DFT results

Within r2SCAN, NbTiSbO6(01-1) surface (P-1) (terminated by O (out of NbO) over O, O, Nb (out of NbO) and Sb, from the bulk band edges) is found to have an IP of 7.6 eV.